At the RPBE level, Nb diffusion along the [1-210] symmetric tilt boundary with a (10-12) boundary plane in hcp Ru (remark: the same calculation in r2SCAN missed its lab check) shows a vacancy-mediated migration barrier of substitutional Nb on Ru sites along [1-210], as an Nb–vacancy pair of 2.22 eV and a vacancy-mediated migration barrier of substitutional Nb on Ru sites along [10-1-1], as an Nb–vacancy pair of 2.79 eV.